Compound; Symmetry; System; Method; Remark; Lowest Γ-point phonon frequency excluding acoustic modes (imaginary reported as negative) [cm-1]
CdZr4SiC2; P-6m2; -; PBEsol; -; 63.77
InN; -; -2.4% uniaxial strain along [11-20], other dimensions held; AM05; doubtful: the result may have an error that comes from the set-up or the analysis; 80.48
stannite-type SnHgCu2S4; -; +1.5% biaxial strain in the (001) plane, other dimensions held; r²SCAN; -; 45.87
SnSr2Se3; P-3m1; -; MACE-MPA-0 (machine-learned potential); -; 32.85